Computed values

monoclinic hafnium(IV) oxide (P2<sub>1</sub>/c), complex of Nb incorporated on the Hf sublattice and an O vacancy defect, 3-coordinate O site, mean O–Hf bond length 2.08 Å, spin-only moments 0 μB (charge +3) and 1 μB (charge +2) by HISS (remark: the pair isn't bound at some charges; the host also self-traps holes; such values missed their lab check) -> vertical emission energy for radiative hole capture at charge state +2 2.39 eV, vertical photoionization energy for hole emission from charge state +3 4.72 eV